Simulation summary

ErTmAu₂ in Fm-3m was studied in r²SCAN, where its room-temperature resistivity equals 23.8 micro-ohm cm. Sc2Ta3Ge4 in Pnma was studied in GGA-PBEsol, where its room-temperature resistivity equals 74.2 micro-ohm cm.